Simulation summary

Compound	System	Theory	Remark	Result
underdense amorphous InGaZnO4 of density 5.53 g/cm³	O vacancy holding one H (charge 0; as H on metal; the missing O was bonded to 1 In, 1 Ga and 1 Zn; nearest metals Ga at 1.7 Å, Zn at 2.2 Å, In at 2.6 Å, Zn at 3.1 Å and Zn at 3.5 Å)	r2SCAN	not checked against measurements; a learned potential made the glass; this form is never the stable one in HSE06	overall ESR hyperfine broadening from In, Ga and H nuclei (standard deviation σ) 650.9 mT; standard deviation σ of the entire In, Ga and H hyperfine pattern in ESR after removing the nucleus with the largest contribution 22.6 mT; spin delocalization (participation ratio, fraction of the ~170-atom cell) 0.027
amorphous InGaZnO_x (In/Ga/Zn molar ratio 5/1/6)	O vacancy holding one H (charge 0; as H on metal; the missing O was bonded to 2 In and 2 Zn; nearest metals In at 1.6 Å, In at 2.1 Å, Zn at 2.3 Å, Zn at 3.1 Å and Zn at 3.5 Å)	r2SCAN	not checked against measurements; a learned potential made the glass; it may ionize in a larger cell; this form is never the stable one in HSE06	overall ESR hyperfine broadening from In, Ga and H nuclei (standard deviation σ) 738.2 mT; standard deviation σ of the entire In, Ga and H hyperfine pattern in ESR after removing the nucleus with the largest contribution 11.5 mT; spin delocalization (participation ratio, fraction of the ~160-atom cell) 0.027